Mn5Si (P-62m)
functional: HSE12s
density of states N(E) averaged over approximately EF ± 0.2 eV: 0.527 states/eV per atom

magnesium lanthanum silver silicide (MgLaAgSi2) (I-4m2), (100) face, slab thickness = 4.2 Å
functional: DFT-LDA
density of states N(E) averaged over approximately EF ± 0.2 eV: 0.482 states/eV per atom

HfSnS2Te2 (P2/m), sheet, 1 layer
functional: rev-vdW-DF2
density of states N(E) averaged over approximately EF ± 0.2 eV: 0.151 states/eV per atom

HfRhSi, (100) film, about 13 Å thick, with Ti for the outermost Hf
functional: r²SCAN
density of states N(E) averaged over approximately EF ± 0.2 eV: 0.555 states/eV per atom

magnesium zinc silicide (Mg2ZnSi), thin (010)-oriented layer, thickness t ≈ 8 Å (ordered-cell indices), Ca substitution at the outermost Mg sites
functional: AM05
density of states N(E) averaged over approximately EF ± 0.2 eV: 0.456 states/eV per atom

Mn-Co-Zn compound Mn2CoZn (F-43m), (110) face, slab thickness = 8.0 Å
functional: TASK
density of states N(E) averaged over approximately EF ± 0.2 eV: 0.530 states/eV per atom
spin polarization near EF: -50.42 %
largest on-site spin moment: 4.102 Bohr magnetons

PdNi7 (R-3m), (11-20) surface, 3.8 Å film
functional: GGA-PBEsol
density of states N(E) averaged over approximately EF ± 0.2 eV: 1.781 states/eV per atom
spin polarization near EF: -78.71 %
largest on-site spin moment: 0.868 Bohr magnetons

RuCo2Ni2 (C2/m)
functional: GGA-PBEsol
density of states N(E) averaged over approximately EF ± 0.2 eV: 1.392 states/eV per atom
spin polarization near EF: -21.96 %
largest on-site spin moment: 1.523 Bohr magnetons